DFT results

In the lab, SnO (P4/nmm) shows a formation enthalpy of -286.8 kJ/mol, or -1.486 eV/atom.
Q: What does SevenNet-0 (machine-learned potential) give for tetragonal SnO (remark: doubtful: it includes the strain energy of another functional's geometry)?
A: The E_f is -1.31 eV/atom.

In experiments on Sb2Se3 (Pnma), the formation enthalpy is -127.6 kJ/mol (orthorhombic, 298 K).
Task: estimate the LDA result for Sb2Se3 [Pnma] (remark: doubtful: it includes the strain energy of another functional's geometry).
Answer: E_f -0.21 eV/atom